- ZrSSe, sheet: r²SCAN (remark: doubtful) electron affinity 5.1 eV
- ordered Mo₀.₇₅W₀.₂₅S₂, sheet, +3.2% biaxial strain in its plane: GGA-PBE electron affinity 4.7 eV
- GeBi₂Te₄, sheet, +2% uniaxial strain along a shortest lattice vector: GGA-PBE (remark: doubtful) electron affinity 4.4 eV
- elemental bismuth, sheet: DFT-LDA electron affinity 3.7 eV
- indium(II) sulfide, sheet, +6% biaxial strain in its plane: PBEsol+D3 electron affinity 5.1 eV
- InSe, sheet: DFT-LDA electron affinity 4.5 eV
- tungsten telluride, sheet, -1.5% biaxial strain in its plane: HSE06@PBE (remark: doubtful: the step to a band edge, which was taken from another method's bands, may not hold here) electron affinity 3.1 eV
- copper indium selenide, sheet, on the lattice of CuInTe2: HSEsol electron affinity 4.5 eV
- ordered InSe₀.₅S₀.₅, sheet: GGA-PBEsol (remark: doubtful) electron affinity 4.5 eV
- GeBiSbTe₄, sheet, +0.75% uniaxial strain along a shortest lattice vector: GGA-PBE electron affinity 4.3 eV
- platinum(IV) selenide, sheet, -0.5% uniaxial strain in its plane, at right angles to a shortest lattice vector: HSEsol electron affinity 4.3 eV
- CdZnCl4, sheet, +3% biaxial strain in its plane: HSE06@PBE electron affinity 3.8 eV
- gallium(II) telluride, sheet, on the lattice of GaSe: HSE06@PBE electron affinity 3.4 eV
- Mo3S4Se2, sheet, +1% biaxial strain in its plane: r²SCAN (remark: doubtful) electron affinity 4.7 eV
- hafnium disulphide, sheet: GGA-PBE electron affinity 5.1 eV
- SnPtSe4, sheet, +1% biaxial strain in its plane: GGA-PBEsol electron affinity 4.7 eV
- gallium(II) selenide, sheet: DFT-LDA electron affinity 3.9 eV
- HfZrSe4, sheet: HSE06@PBE electron affinity 4.7 eV
- GeS, sheet, +2.4% uniaxial strain in its plane, at right angles to a shortest lattice vector, other dimensions held: HSEsol electron affinity 3.1 eV
- WS2, sheet, +1.5% uniaxial strain along a shortest lattice vector: DFT-LDA electron affinity 4.2 eV
- GeSb2Te4, sheet: HSE06@PBE (remark: doubtful) electron affinity 4.0 eV
- ordered Hf₀.₅Ti₀.₅NCl, sheet, on the lattice of HfZrN2Cl2: GGA-PBEsol (remark: doubtful) electron affinity 5.6 eV
- GeSe, sheet, +4.8% uniaxial strain along a shortest lattice vector, other dimensions held: HSEsol electron affinity 3.7 eV
- Sb2Se3, sheet: GGA-PBE electron affinity 4.5 eV